Calculated properties

Calculations on monoclinic Al<sub>2</sub>VO<sub>7</sub>H<sub>3</sub> (No. 12) with r2SCAN meta-GGA yield an average electron effective mass of 13.00 m_0.